r²SCAN+D3(BJ) run on Na3VF6 (sodium hexafluorovanadate(III)) [P21/c], Hg_Na (7-fold site), 8.33% Hg finished: net spin moment of the cell = 7 μB, largest spin moment on one atom = 1.494 μB
rVV10 run on CoN2O2I [Pnma], neutral V_N (site 1 of 2), 48-atom cell finished: net spin moment of the cell = 3 μB, largest spin moment on one atom = 1.616 μB
PBEsol run on Ba2P7I [P21/m], neutral V_P (site 5 of 5), 40-atom cell finished: net spin moment of the cell = 1 μB, largest spin moment on one atom = 0.279 μB
r²SCAN run on Cs2K2ZnSb2 [R-3m], Ge_Sb, 1 in 8 finished: net spin moment of the cell = 1 μB, largest spin moment on one atom = 0.222 μB
SOGGA run on Ba2UMnO6 [Fm-3m], W_U, 1 in 4 finished: net spin moment of the cell = 20 μB, largest spin moment on one atom = 4.108 μB
PBEsol run on FeAsO4 [P-1], Co substituting for Fe, 1 in 10 finished: net spin moment of the cell = 1 μB, largest spin moment on one atom = 3.731 μB
r²SCAN run on wolframite-type gallium tantalate, Ni_Ga, 12.5% Ni finished: net spin moment of the cell = 3 μB, largest spin moment on one atom = 2.017 μB
PBEsol+U run on LaCrF6 [Fm-3m], S substituting for F, 1 in 24 (remark: doubtful) finished: net spin moment of the cell = 11 μB, largest spin moment on one atom = 2.818 μB
mBEEF run on Ba3SrNb2O9 [P-3m1], Sc_Ba (12-fold site), 1 in 9 finished: net spin moment of the cell = 1 μB, largest spin moment on one atom = 0.131 μB
PBEsol run on CaAg2GeF8 [Cmmm], neutral V_F (3-fold site), 24-atom cell (remark: doubtful) finished: net spin moment of the cell = 0.185 μB, largest spin moment on one atom = 0.031 μB
r²SCAN run on stishovite (SiO2) [P42/mnm], Na substituting for Si, 1 in 16 (remark: doubtful: the moment doesn't fit the electron count, so bands are partly filled on this k-mesh) finished: net spin moment of the cell = 2.31 μB, largest spin moment on one atom = 0.276 μB
PBEsol run on Ti4Co7Ge6 [Im-3m], Sb_Co (6-fold site), 1 in 14 (remark: doubtful: two programs disagree under PBEsol) finished: net spin moment of the cell = 1.458 μB